When N2H4* dissociation to 2 NH2* on Rh(211) pre-covered with 5.6 Cl atoms/nm² (1.07 nm² cell) is calculated with r2SCAN+rVV10//rev-vdW-DF2 (remark: the same calculation in rev-vdW-DF2 missed its lab check on clean surfaces' barriers; the slab's lower magnetic state isn't used), the forward activation barrier from the adsorbed reactant is 0.90 eV, the reverse activation barrier from the separately adsorbed products is 2.03 eV and the ΔETS relative to the clean surface (gas-phase reference for both) is 0.39 eV.
When O2(ads) → 2 O(ads) on the Ir(111) surface with a preadsorbed hfac coverage of 1.9 nm⁻² (1.61 nm² cell, hfac: hexafluoroacetylacetonate) is calculated with r2SCAN+rVV10//rev-vdW-DF2 (remark: the same calculation in rev-vdW-DF2 missed its lab check on clean surfaces' barriers), the forward activation barrier from the adsorbed reactant is 0.08 eV and the reverse activation barrier from the separately adsorbed products is 2.56 eV.
We ran r2SCAN+rVV10//rev-vdW-DF2 on the reaction Co(acac)2* → Co(CH3C(O)CHC(CH2)O)(acac)* + H* on Co/Si-terminated CoSi(100) precovered with 3.8 I per nm² (1.56 nm² cell, acac: acetylacetonate) (remark: the same calculation in rev-vdW-DF2 missed its lab check on clean surfaces' barriers; the energy of spin polarization is rev-vdW-DF2's; a pose with a barely broken bond is lower; an adsorbed state may be short-lived; the barrier may be too high, as the path starts above the reactants' lowest state; the search may have missed a lower arrangement of the layer; the slab's lower magnetic state isn't used; may be bound too weakly, as this method favours another spin) and found that its forward activation barrier from the adsorbed reactant is 1.19 eV.
We ran rev-vdW-DF2 on CH2CN(ads) → CHCN(ads) + H(ads) on NiSi(010) (Ni/Si termination, b < a < c) (remark: this method missed its lab check) and found that its forward activation barrier from the adsorbed reactant is 1.24 eV.
We ran optB88-vdW//rev-vdW-DF2 on the reaction Al(CH3)* → Al* + CH3* on Al-terminated Al3Ta(110) precovered with 9.3 C per nm² (1.4 nm² cell) (remark: the same calculation in rev-vdW-DF2 missed its lab check on clean surfaces' barriers; the surface itself rearranges; the layer rearranges into a lower form than its reference; the layer has a lower arrangement that the search missed; counts from the reactant's rearranged layer; the top may be too high, as its layer is in a higher form than the reactant's; the search may have missed a lower arrangement of the layer; may include a further rebuilding of the surface) and found that its forward activation barrier from the adsorbed reactant is 0.10 eV.
When PtF6* → PtF5* + F* on Si-terminated PtSi(011) (b < a < c) with 2.5 H nm⁻² preadsorbed (1.58 nm² cell) is calculated with optB88-vdW//rev-vdW-DF2 (remark: the same calculation in rev-vdW-DF2 missed its lab check on clean surfaces' barriers; it may split as it lands; further bonds break past the saddle), the forward activation barrier from the adsorbed reactant is 0.05 eV.
We ran RPBE//rev-vdW-DF2 on the reaction Ru(chd)(CO)3* → Ru(CO)3* + chd* on Al-terminated RuAl(100) precovered with 1.9 CH3CH(CH2)CH3 per nm² (1.61 nm² cell, chd: 1,3-cyclohexadiene) (remark: a lower path may have been missed; DFT didn't follow the whole path; the reactant is unbound in this method, so this means little) and found that its forward activation barrier from the adsorbed reactant is 0.70 eV.
When the reaction SiH3N(CH3)2* → N(CH3)2* + SiH3* on Si-terminated C54-TiSi2(111) precovered with 3.9 (Cp) per nm² (1.82 nm² cell) is calculated with rev-vdW-DF2 (remark: this method missed its lab check on clean surfaces' barriers; it may split as it lands; the layer has a lower arrangement that the search missed; the surface itself rearranges; the layer rearranges into a higher form than its reference, and a lower one may exist; getting through the layer probably has a higher barrier), the forward activation barrier from the adsorbed reactant is 1.10 eV.
When the reaction CH3OH* → CH3O* + H* on Hf/N-terminated HfN(100) is calculated with optB88-vdW//rev-vdW-DF2 (remark: the same calculation in rev-vdW-DF2 missed its lab check), the forward activation barrier from the adsorbed reactant is 0.38 eV and the transition-state energy referenced to the vapor-phase reactant is -0.59 eV.
When (CH3)2NNH2(ads) → CH3N(CH2)NH2(ads) + H(ads) on Mo(110) at a PF3 precoverage of 3.6 nm⁻² (1.12 nm² cell) is calculated with optB88-vdW//rev-vdW-DF2 (remark: the same calculation in rev-vdW-DF2 missed its lab check on clean surfaces' barriers), the forward activation barrier from the adsorbed reactant is 0.72 eV and the ΔETS relative to the clean surface (gas-phase reference for both) is -0.39 eV.
When the reaction N2H4* → 2 NH2* on Ru(0001) precovered with 2.9 tmm per nm² (1.02 nm² cell, tmm: trimethylenemethane) is calculated with r2SCAN+rVV10//rev-vdW-DF2 (remark: the same calculation in rev-vdW-DF2 missed its lab check on clean surfaces' barriers), the forward activation barrier from the adsorbed reactant is 0.45 eV, the reverse activation barrier from the separately adsorbed products is 2.27 eV and the ΔETS relative to the clean surface (gas-phase reference for both) is 1.06 eV.
When cyclo[CH(SiCl2)CHCHCHCH]* → cyclo[CH(SiCl)CHCHCHCH]* + Cl* over Si-terminated HfSi(210) in the b < c < a axis setting is calculated with r2SCAN+rVV10//rev-vdW-DF2 (remark: the same calculation in rev-vdW-DF2 missed its lab check), the forward activation barrier from the adsorbed reactant is 0.08 eV.